HSE06 gives Zn5MgSSe5 [Cm] an avg. NN distance at the Zn site (6 neighbors) of 2.824 Å. r2SCAN predicts that SnZnPb2Se4 [P2/m] has an avg. NN distance at the Zn site (6 neighbors) of 2.799 Å. r2SCAN gives Zn7S2Se2Te3 [C2/m] an avg. NN distance at the Zn site (6 neighbors) of 2.741 Å. PBEsol gives Zn4S2SeTe [Cm] an avg. NN distance at the Zn site (6 neighbors) of 2.867 Å. r2SCAN gives Zn2C3 [C2/m] an avg. NN distance at the Zn site (6 neighbors) of 2.300 Å. r2SCAN gives ordered ZnS0.25Se0.5Te0.25 [C2/m] an avg. NN distance at the Zn site (6 neighbors) of 2.704 Å. HSE06 gives BiZnMgK3O6 [C2] an avg. NN distance at the Zn site (6 neighbors) of 2.198 Å. r2SCAN predicts that SnZnS2 [C2/m] has an avg. NN distance at the Zn site (6 neighbors) of 2.659 Å. r2SCAN gives SnPb2ZnTe4 [P2/m] an avg. NN distance at the Zn site (6 neighbors) of 2.992 Å. r2SCAN gives BiZnS2Cl [C2/m] an avg. NN distance at the Zn site (6 neighbors) of 2.540 Å. r2SCAN gives ordered ZnS0.25Te0.75 [C2/m] an avg. NN distance at the Zn site (6 neighbors) of 2.811 Å.